{"formula": "beryllium-doped CuGaSe2 with a dopant concentration of 10^19 cm⁻³, grown at 850 °C with anion and copper shares of 1 and 1 respectively", "xc": "VASP (PBEsol)", "log10 of the hole concentration in cm⁻³": 21.02, "acceptor energy level [eV]": 0.0408, "dopant supersaturation [eV]": -0.414}